DFT results

Task: estimate the PBEsol ΔSCF on r2SCAN+rVV10 geometries result for a surface Zn atom (bonded to 3 O; 1.4 Å below the adsorbate-free surface's top heavy atom) beside reacted H2O (split into OH (on Ga and In) and H (on O)) on clean amorphous InGaZnO4 surface (coverage 0.86 × 10¹⁴ cm⁻²) (remark: its lab check passed, but had no case like this; one small patch, and a learned potential made the glass; its calibration, in a metal, may not carry over; other products may be lower).
Answer: Zn 2p3/2 BE (vs. E_vac of the adsorbate-free surface, one-point calibration to experiment) 1028.05 eV

Task: estimate the HSE06 ΔSCF on r2SCAN+rVV10 geometries result for a surface Zn atom (bonded to 2 O, and to N of the adsorbate; 0.2 Å above the adsorbate-free surface's top heavy atom) beside the adsorbed product of the step Hf(NMe2)4 → Hf(NMe2)3* + NMe2* on ZnO(10-10) (wurtzite, clean surface) (coverage 0.75 × 10¹⁴ cm⁻²) (remark: its lab check passed, but had no case like this; its calibration, in a metal, may not carry over; the product may have lower forms).
Answer: Zn 2p3/2 BE (vs. E_vac of the adsorbate-free surface, one-point calibration to experiment) 1026.47 eV